Crystal	Symmetry	Functional	Remark	Formation energy [eV/atom]
PtPdBa2H8	C2/m	optB88-vdW	-	-0.5
GaMgNO	Pca2_1	LDA	doubtful: it includes the strain energy of another functional's geometry	-1.8
GaInPd2	Fm-3m	SCAN	-	-0.5
MoWSiGe3	Cm	PET-OMAD-S (machine-learned potential)	-	-0.2
Cd2HgSe2S	Cm	revTPSS	doubtful: it includes the strain energy of another functional's geometry	-0.4
BaS2O6	R3	rVV10	-	-1.8
Ta6AlGe	Pm-3	PBEsol	-	-0.2
HgCd3Se4	I-42m	HSE06	-	-0.7